Calculated properties

Calculations on Y_i in amorphous Ta<sub>75</sub>Si<sub>25</sub> (atom relaxed after insertion at the largest voids, unweighted mean over sites) with RPBE on r2SCAN geometries (remark: the same calculation in r2SCAN missed its lab check; a learned potential made the glass; single hops understate the barrier to diffusion) yield a migration barrier of the lowest-energy single hop, relative to its starting site of 2.01 eV and a saddle-point energy of the lowest-barrier hop relative to bulk Y of 4.82 eV. Calculations on Ge_i in amorphous W<sub>4</sub>N (atom relaxed after insertion at the largest voids, unweighted mean over sites) with DFT-r2SCAN (remark: this method missed its lab check; a learned potential made the glass; some hops end in hardly any well; other atoms move most in some hops; single hops understate the barrier to diffusion) yield a migration barrier of the lowest-energy single hop, relative to its starting site of 2.02 eV and a saddle-point energy of the lowest-barrier hop relative to bulk Ge of 2.68 eV. Calculations on K_i in amorphous Ta<sub>50</sub>Si<sub>20</sub>N<sub>30</sub> (atom relaxed after insertion at the largest voids, unweighted mean over sites) with DFT-r2SCAN (remark: this method missed its lab check; a learned potential made the glass; other atoms move most in some hops; single hops understate the barrier to diffusion) yield a migration barrier of the lowest-energy single hop, relative to its starting site of 2.12 eV and a saddle-point energy of the lowest-barrier hop relative to bulk K of 5.17 eV. Calculations on Hf_i in amorphous Ru<sub>72</sub>B<sub>28</sub> (atom relaxed after insertion at the largest voids, unweighted mean over sites) with DFT-r2SCAN (remark: this method missed its lab check; a learned potential made the glass; single hops understate the barrier to diffusion) yield a migration barrier of the lowest-energy single hop, relative to its starting site of 1.89 eV. Calculations on Zr_i in amorphous Cu<sub>50</sub>Zr<sub>50</sub> (atom relaxed after insertion at the largest voids, unweighted mean over sites) with RPBE on r2SCAN geometries (remark: the same calculation in r2SCAN missed its lab check; a learned potential made the glass; single hops understate the barrier to diffusion) yield a migration barrier of the lowest-energy single hop, relative to its starting site of 1.14 eV. With RPBE on r2SCAN geometries, we obtain for K_i in amorphous TiN (atom relaxed after insertion at the largest voids, unweighted mean over sites) (remark: the same calculation in r2SCAN missed its lab check; a learned potential made the glass; the glass settled further at some sites; single hops understate the barrier to diffusion) a migration barrier of the lowest-energy single hop, relative to its starting site of 2.22 eV. With RPBE on r2SCAN geometries, we obtain for an extra Bi atom in amorphous Ni50Zr50 (relaxed from the largest voids, mean over sites) (remark: the same calculation in r2SCAN missed its lab check; a learned potential made the glass; single hops understate the barrier to diffusion) a migration barrier of the lowest-energy single hop, relative to its starting site of 1.15 eV. With PBEsol on r2SCAN geometries, we obtain for Ge_i in amorphous Ru<sub>50</sub>Zr<sub>50</sub> (atom relaxed after insertion at the largest voids, unweighted mean over sites) (remark: the same calculation in r2SCAN missed its lab check; a learned potential made the glass; single hops understate the barrier to diffusion) a migration barrier of the lowest-energy single hop, relative to its starting site of 1.17 eV. Calculations on Pt_i in amorphous Ru<sub>70</sub>Ta<sub>30</sub> (atom relaxed after insertion at the largest voids, unweighted mean over sites) with RPBE on r2SCAN geometries (remark: the same calculation in r2SCAN missed its lab check; a learned potential made the glass; single hops understate the barrier to diffusion) yield a migration barrier of the lowest-energy single hop, relative to its starting site of 1.79 eV. Calculations on B_i in amorphous Cu<sub>50</sub>Ta<sub>50</sub> (atom relaxed after insertion at the largest voids, unweighted mean over sites) with DFT-r2SCAN (remark: this method missed its lab check; a learned potential made the glass; single hops understate the barrier to diffusion) yield a migration barrier of the lowest-energy single hop, relative to its starting site of 0.91 eV.